r2SCAN run on iron carbide Fe₂C (#140), at 8 GPa finished: DOS within ~0.2 eV of EF = 0.652 states/eV per atom, degree of spin polarisation around EF = -14.50 %, max. atomic spin moment ms = 2.317 Bohr magnetons
HSE06 run on Be₂SnGePAs₃ (#1) finished: unit cell dimension a = 5.440 angstrom, b-axis lattice constant = 5.442 angstrom, c-axis lattice parameter = 6.681 angstrom, mass density = 4.770 g/cm3, mean nearest-neighbour (NN) spacing = 2.270 angstrom, minimum first-shell distance around Ge = 2.360 angstrom
MACE-MPA-0 (machine-learned potential) run on niobium oxide NbO₂ (#141) finished: relative total energy (I41/a phase taken as zero) = 9.40 meV/atom
PBEsol run on NdCuAl intermetallic (#189) finished: magnetization M = 1.14 μB per atom; vs observed: saturation moment per atom 0.6 μB (Fe2P type, printed per rare-earth atom)
sX-LDA run on VSb3Te8 (R-3m) finished: theoretical band gap Eg = 0.00 eV
PBEsol run on TiTa₄Fe₅ intermetallic (#123), +1.2% biaxial strain in the (001) plane finished: volume per atom = 13.8 Å3/atom
PET-OMat-S (machine-learned potential) run on Pd2Cu2Sn (C2/m), +2% biaxial strain in the (001) plane finished: volume per atom = 15.3 Å3/atom
r2SCAN run on strontium zirconium bismuth oxide Sr₂ZrBiO₆ (#14) finished: DOS within ~0.4 eV of EF = 0.205 states/eV per atom
HSE06 run on sodium indium bismuth iodide Na₂InBiI₆ (#146), +0.5% biaxial strain in the (0001) plane (remark: doubtful: the k-points may have missed a band edge, or a crossing of bands) finished: average electron effective mass = 0.80 m_e
EAM (force field) run on Ag₇Pb intermetallic (#225) finished: compression modulus = 84 GPa
PBEsol run on K₄Li₂AlGaP₄ (#23), -0.75% biaxial strain in the (001) plane finished: strain energy per atom = 0.568 meV/atom, mean in-plane stress (negative in compression) = -0.497 GPa
r2SCAN run on bismuth indium selenide BiInSe₂ (#166) finished: theoretical band gap Eg = 0.00 eV
r2SCAN+rVV10 run on C₂H₅N₃O₃ (#9), at 4 GPa finished: average electron effective mass = 2.75 m_e
PBEsol run on Fe2BiO (I41/amd) finished: volume per atom = 16.0 Å3/atom
MACE-MPA-0 (machine-learned potential) run on Pt2CoNiGe2 (P-4m2) (remark: without LO-TO splitting) finished: top zone-centre optical mode = 270 cm^-1
r2SCAN run on gamma-TeO₂, +2% uniaxial strain along [001] finished: average electron effective mass = 0.67 m_e
r2SCAN+rVV10 run on titanium molybdenum rhenium sulfide TiMoReS₆ (#156), at 2 GPa finished: (V − V0)/V0 = -3.894 %
rVV10 run on CH₄N₂Se (#18) finished: mass density = 2.170 g/cm3, mean nearest-neighbour (NN) spacing = 1.173 angstrom, unit cell dimension a = 4.157 angstrom, b-axis lattice constant = 7.918 angstrom, c-axis lattice parameter = 5.721 angstrom, mean first-shell distance ⟨R⟩ for the Se site = 1.883 angstrom
rev-vdW-DF2 run on copper selenide Cu₂Se₃ (#63) finished: R(589 nm) = 40.92 %, n at 589 nm = 2.075, extinction coefficient κ (λ = 589 nm) = 2.143, n at 193 nm = 1.752, extinction coefficient κ (λ = 193 nm) = 1.758
HSE06 run on Mg₃TeSe₂ (#71), -1% biaxial strain in the (010) plane finished: average electron effective mass = 0.26 m_e
HSE06 run on CsBaHgBi intermetallic (#216), on the lattice of RbBaHgBi finished: theoretical direct gap Eg,dir = 1.361 eV, hole eff. mass (directional harmonic avg.) = 0.326 m_e
PBEsol run on Ca₂LaPt₂PdGa₃ (#38) finished: volume per atom = 19.9 Å3/atom
PBEsol run on magnesium scandium oxide MgSc₃O (#65) finished: volume per atom = 17.8 Å3/atom
PBEsol run on rutile GeO₂ (#136) (remark: without LO-TO splitting) finished: top zone-centre optical mode = 817 cm^-1; vs observed: highest zone-centre phonon 870 cm⁻¹ (rutile, B2g Raman)
SCAN run on SrCa2Te3 (P-3m1) finished: theoretical direct gap Eg,dir = 2.950 eV
PBEsol+SOC run on Co7Cu (Fm-3m) finished: DOS within ~0.2 eV of EF = 1.237 states/eV per atom, max. atomic spin moment ms = 1.622 Bohr magnetons, largest magnitude of the atomic orbital moment μL = 0.076 Bohr magnetons
HSE06 run on potassium sodium gold arsenide K₃NaAu₂As₂ (#6), at 2 GPa finished: unit cell dimension a = 5.944 angstrom, b-axis lattice constant = 5.938 angstrom, c-axis lattice parameter = 6.184 angstrom, mass density = 5.364 g/cm3, mean nearest-neighbour (NN) spacing = 2.858 angstrom, minimum first-shell distance around As = 2.492 angstrom
r2SCAN run on SrZn₃Ga intermetallic (#107), +0.75% biaxial strain in the (110) plane finished: volume per atom = 20.2 Å3/atom
MACE-MPA-0 (machine-learned potential) run on lanthanum aluminum oxide La₆Al₂O (#225) finished: formation energy per atom = -0.77 eV per atom
HSE06 run on KIrSe2 (R-3m) finished: formation energy per atom = -0.82 eV per atom
SevenNet-0 (machine-learned potential) run on Ti₃MoMn₄ intermetallic (#69) (remark: without LO-TO splitting) finished: top zone-centre optical mode = 292 cm^-1
r2SCAN run on vanadium selenide V₅Se₄ (#87) finished: unit cell dimension a = 9.274 angstrom, c-axis lattice parameter = 3.339 angstrom, mass density = 6.599 g/cm3, mean nearest-neighbour (NN) spacing = 2.484 angstrom, minimum first-shell distance around Se = 2.465 angstrom, first-shell Se bond distance (max.) = 2.638 angstrom